Simulation summary

Calculations on monoclinic Ba$_2$GeO$_4$ (P2$_1$/c) with r2SCAN yield a percent change of axes for 1 percent of volume (a) of 0.45, a percent change of axes for 1 percent of volume (b) of 0.24 and a percent change of axes for 1 percent of volume (c) of 0.24.
With r2SCAN, we obtain for orthorhombic CaNiGe$_2$ (Cmcm) a percent change of axes for 1 percent of volume (a) of 0.49, a percent change of axes for 1 percent of volume (b) of 0.19 and a percent change of axes for 1 percent of volume (c) of 0.33.
Calculations on tetragonal Cu$_2$MnSiTe$_4$ (I$\bar{4}$2m) with r2SCAN+rVV10 yield a percent change of axes for 1 percent of volume (a) of 0.32 and a percent change of axes for 1 percent of volume (c) of 0.36.
With r2SCAN, we obtain for ε-Ag$_3$Sn (Pmmn) a percent change of axes for 1 percent of volume (a) of 0.28, a percent change of axes for 1 percent of volume (b) of 0.38 and a percent change of axes for 1 percent of volume (c) of 0.34.